DFT-PBEsol gives In2Ga2MgCdO8 in Pm a mean distance from Mg to its 4 nearest neighbours of 1.974 Å and a mean distance from Cd to its 4 nearest neighbours of 2.160 Å.
DFT-PBE gives the (100) surface of BiNbTe4 in Pmn21 (7.6 Å film) an electron affinity of 4.33 eV.
DFT (LDA) gives a freestanding sheet of zirconium(IV) telluride in P-3m1 (layer count 1) a cleavage energy of 0.35 J/m².
optB88-vdW predicts that the (11-20) facet of Ga2Al3As4Sb in R3m (6.2 Å thick) (remark: doubtful: it includes the strain energy of another functional's geometry) has a surface energy of 0.77 J/m².
vdW-DF-cx predicts that Zn_Pt in PtAgCuIn in Pmmm (25% Zn doping) (remark: doubtful: the k-mesh, or the interpolation on it, may be too coarse) has a density of states within about 0.4 eV of the Fermi level of 0.326 states/eV per atom.
DFT-PBE predicts that neutral Zr_Hf in HfZrGeSiO8 in I-4 (48-atom supercell, referenced to the pure elements) (remark: doubtful: it includes the strain energy of another functional's geometry) has a defect formation energy of 0.08 eV.
DFT-HSE06 predicts that HfVS4 in C2/m has a net moment of 0.17 μB per atom.
DFT (LDA) gives the (110) facet of ZrGeTe4 in Cmc2_1 (7.7 Å thick) an ionization potential of 4.98 eV.
DFT-PBEsol gives the (110) facet of MgMnN2 in I-42d (4.8 Å thick) (remark: doubtful) a work function of 4.14 eV.
DFT-PBEsol gives a (0001) film of Ag (about 7 Å thick, with Cu for the outermost Ag) a work function of 4.64 eV.
DFT-PBE predicts that the (110) facet of trilithium arsenide in Fm-3m (6.5 Å thick) has an ionization potential of 4.14 eV.
DFT-PBEsol predicts that CoCu in P63/mmc has a net moment of 0.79 μB per atom.
DFT-PBEsol gives WRuO4 in Cmmm a volume of 10.7 Å³ per atom.
MACE-MPA-0 (machine-learned potential) gives CoAuGe2 in Pmn2_1 (remark: without LO-TO splitting) a top optical phonon of 228 cm⁻¹.
DFT-PBEsol gives the (11-20) surface of ZnSiSb2 in R3m (4.3 Å film) an ionization potential of 4.97 eV.
AM05 predicts that nickel in Fm-3m has a net moment of 0.64 μB per atom. In the lab, Ni (Fm-3m) shows a saturation moment per atom of 0.604 μB (extrapolated to 0 K).
DFT-PBEsol gives the (110) surface of TiTaGe2Si2 in F222 (6.3 Å film) a density of states within about 0.2 eV of the Fermi level of 0.534 states/eV per atom.
rev-vdW-DF2 predicts that Bi_Se (next to 3 W) in TaWS3Se in P3m1 (site fraction 1/6) has a density of states within about 0.4 eV of the Fermi level of 0.468 states/eV per atom.
r2SCAN+rVV10 gives a (10-10) thin film of chromium(II) telluride (with a thickness of about 10 Å) a density of states within about 0.2 eV of the Fermi level of 0.330 states/eV per atom, a spin polarisation near the Fermi level of 89.06 % and a largest spin moment on one atom of 3.934 μB.
DFT-PBE predicts that Hg_In in In2AsSb in P-4m2 (site fraction 1/16) has a lattice constant a of 4.518 Å, a lattice constant c of 6.454 Å, a mean distance from the doped site to its 4 nearest neighbours of 2.759 Å and a change in volume per atom of -0.309 %.
DFT-PBE gives In4PAs2Sb in Cmmm a density of states within about 0.4 eV of the Fermi level of 0.464 states/eV per atom.
DFT-r2SCAN gives neutral Sb_Ge in a sheet of Ge2Sb2Se5 (36-atom supercell) a height between the outermost atoms of 13.47 Å, a mean outward shift of the defect site's first shell of neighbours of 0.057 Å and a largest shift of a host atom of 0.157 Å.
DFT-PBEsol gives Si6GeC5 in C2 a volume of 11.9 Å³ per atom.
DFT-PBE predicts that the (10-10) facet of GaSn in P6_3/mmc (7.6 Å thick) has a calculated band gap of 0.00 eV.
DFT (LDA) gives the (11-20) facet of NaCrSe2 in R-3m (7.4 Å thick) (remark: doubtful: it includes the strain energy of another functional's geometry) a surface energy of 0.85 J/m².
DFT-PBE predicts that the (001) facet of monoclinic zirconium(IV) oxide (10.4 Å thick) (remark: doubtful: it includes the strain energy of another functional's geometry) has a surface energy of 1.21 J/m². Experimentally, ZrO2 (monoclinic, P21/c) has a mean surface energy of 1.9 J/m² (surface enthalpy, derived from experimental data).
DFT-PBEsol predicts that the (010) facet of Cd2SSe in Pmc2_1 (7.3 Å thick) has a mean distance to the nearest neighbour of 2.538 Å, a distance between the film's outermost nuclei of 5.420 Å and a shortest distance between two atoms of 2.508 Å.
DFT-PBE gives Bi_Se (next to 4 Zn) in CdZn2Se3 in P3m1 (site fraction 1/12) a lattice constant a of 4.173 Å, a lattice constant c of 10.40 Å, a mean distance from the doped site to its 4 nearest neighbours of 2.689 Å and a change in volume per atom of 2.717 %.
DFT-PBE gives a (111) thin film of Fe3Ga (with a thickness of about 8 Å) a lattice constant a of 5.180 Å, a mean distance to the nearest neighbour of 2.523 Å and a height between the outermost atoms of 6.806 Å.
DFT-HSE06 predicts that Sn6SiGeO16 in Immm has a calculated band gap of 2.91 eV.
DFT-PBEsol predicts that Sc3AlInN5 in Imm2 has a volume of 11.0 Å³ per atom.
DFT-PBE gives the (100) facet of CaAgNiP2 in I-4m2 (4.0 Å thick) a density of states within about 0.2 eV of the Fermi level of 0.500 states/eV per atom.